First-principles data

## Ge1 O7 Sc2 Ti1 (space group Cmc2_1, No. 36)
HSEsol results
calculated smallest direct gap: 4.888 eV

## orthorhombic iron disulfide
HSE03 results
calculated smallest direct gap: 2.762 eV

## Ge1 O6 Si2 (space group C222, No. 21)
r²SCAN results
calculated smallest direct gap: 5.169 eV

## Mo1 Se4 Te4 W3 (space group Pmm2, No. 25), +3% biaxial strain in the (010) plane
LDA results
calculated smallest direct gap: 0.773 eV

## Cd1 Mg1 S4 Zn2 (space group P3m1, No. 156), +1% biaxial strain in the (0001) plane
rVV10 results
calculated smallest direct gap: 1.718 eV

## O6 Si1 Sn1 Zn2 (space group R3, No. 146), +1.12% shear strain between [0001] and [1-100]
PBE0@PBE results
calculated smallest direct gap: 4.363 eV

## AlBr3 (aluminum bromide), atomically thin sheet
PBE results
calculated smallest direct gap: 4.142 eV

## ordered Ge0.5Si2.5N4 (space group Pm, No. 6)
PBEsol+D3 results
calculated smallest direct gap: 4.204 eV

## La2TiO5 (space group Pnma)
r2SCANh results
calculated smallest direct gap: 4.887 eV

## ordered Hg0.375Zn0.625Te (space group P3m1, No. 156)
r²SCAN results
calculated smallest direct gap: 0.429 eV

## ZnTe (space group F-43m), +2.4% biaxial strain in the (001) plane, other dimensions held
r²SCAN results
calculated smallest direct gap: 1.498 eV
measured: unstrained ZnTe (F-43m): band gap = 2.26 eV (bulk)

## ordered Zr0.5Ti0.5S2 (space group P2_1/m, No. 11)
HSE06 results
calculated smallest direct gap: 1.333 eV